DFT results

At the r2SCAN ΔSCF on r2SCAN+rVV10 geometries level, an S atom (bonded to 2 H, and to Ga of the surface; donating an H bond to O) of intact adsorbed H2S on clean surface of InGaZnO4 in the amorphous phase (at a coverage of 0.86/nm²) (remark: its lab check passed, but had no case like this; one small patch, and a learned potential made the glass; at best metastable, as a reacted form is lower) shows a core-level S 2p3/2 binding energy (from the vacuum level of the adsorbate-free surface, calibrated to one measured line) of 169.61 eV. According to r2SCAN with HSE06 band edges, Ga on Pb's site in Pb2ZrTiO6 [R3m] (on the 3a site with 9 O neighbours at a mean 2.77 Å) (remark: a further charge may be stable; this method missed its lab check) has a highest stable charge of 1 e and a lowest stable charge of -1 e. At the r2SCAN+rVV10 level, wurtzite Ga0.75Sc0.25N with Gd on 8.33% of the cation sites (stress-free, one quasi-random Ga32Sc12Gd4N48 cell, uniform polarization reversal through the layered hexagonal structure) (remark: this method missed its lab check; real films switch at far lower fields) shows an intrinsic coercive field from the path's steepest slope (forward) of 22.2 MV/cm and an intrinsic coercive field from the path's steepest slope (backward) of 21.5 MV/cm. At the PBEsol ΔSCF on r2SCAN+rVV10 geometries level, a C atom (bonded to H and 2 C; one of 3 alike) of intact adsorbed pyridine on bare monoclinic HfO2(001) (coverage 0.95 per nm²) (remark: not checked against measurements; the surface is metastable, as it has a lower form; a bond of the surface opens) shows a core-level C 1s binding-energy shift (relative to C bonded to H and 2 C in gaseous pyridine, 1.39 and 1.39 Å from its heavy neighbours) of 0.37 eV. According to r2SCAN, the bcc Mo(110) / Zr-terminated CuAl2-type Zr2Si(110) junction (from bottom to top, 10:3 cell coincidence, strain no more than 1.5%, close-packed rows aligned) (remark: this method missed its lab check; an idealized interface) has a work of adhesion (between the lower Mo and the upper Zr2Si) of 4.12 J/m². According to ωB97X-D3(BJ), gaseous SnCl4(SMe2)⁺ (doublet, in loosely held pieces, cation of: tetrachloro(dimethyl sulfide)tin) has a zero-point energy of 2.224 eV. At the rev-vdW-DF2 level, the reaction Zn(C2H5)(acac)* → Zn(acac)* + C2H5* on Cu(111) (acac: acetylacetonate) shows a Zn-C distance in the transition state (breaking bond) of 2.73 Å, a magnitude of the transition state's imaginary frequency (rigid slab) of 77 cm-1, a net Bader charge on the adsorbate in the transition state of -0.07 e and a zero-point correction to the forward barrier of 0.00 eV. At the r2SCAN level, interstitial Cl in amorphous In-Zn-O with an In/Zn atomic ratio of 1/1 (at a site where it rests at charge -1 as a chloride ion, with Cl bonded to In at 2.51 Å, Zn at 2.57 Å, Zn at 2.69 Å, Zn at 2.75 Å, Fermi level at the conduction band minimum, against ½Cl2) (remark: a learned potential made the glass; not checked against measurements; one site in one model) shows a formation energy (charge -1) of -0.09 eV. According to r2SCAN, hexagonal SiC [P63mc] (4H, strained along the (10-10) normal, no Poisson relaxation) has a distance between the Si-C neighbours that the load stretches most (at 0% tensile strain) of 1.885 Å, a distance between the Si-C neighbours that the load stretches most (at 1.2% tensile strain) of 1.900 Å, a distance between the Si-C neighbours that the load stretches most (at 3% tensile strain) of 1.923 Å, a distance between the Si-C neighbours that the load stretches most (at 6% tensile strain) of 1.966 Å, a distance between the Si-C neighbours that the load stretches most (at 9% tensile strain) of 2.017 Å and a distance between the Si-C neighbours that the load stretches most (at 12% tensile strain) of 2.077 Å. According to rev-vdW-DF2, the reaction CH3N(C)CHCHN(CH2)CH2* → CH2N(CH2)CHCH* + CH3NC* on Ni-terminated δ-Ni2Si(100) (axes b < a < c) (remark: not checked against measurements) has a reaction energy (each species adsorbed separately) of -0.33 eV. At the HSE06 on r2SCAN geometries level, a Zn atom (bonded to 3 O; 3.74 Å from the defect) at interstitial H (charge -1; as H on metal; nearest metals Ga at 1.7 Å, Zn at 1.8 Å, Ga at 2.2 Å, Ga at 2.6 Å and In at 3.5 Å) in amorphous mixed oxide of indium, gallium and zinc in the atomic proportions 1:3:6 (remark: such values missed their lab check; a learned potential made the glass; usually not the lowest form at this charge) shows a quadrupole coupling C_Q of ⁶⁷Zn of 59.5 MHz. At the B2GP-PLYP-D3(BJ)//ωB97X-D3(BJ) level, the gas-phase dissociative ionization e⁻ + AlH(NMe2) → AlH⁺ + NMe2 + 2 e⁻ (remark: not checked against measurements) shows a thermochemical threshold energy at 0 K of 10.66 eV.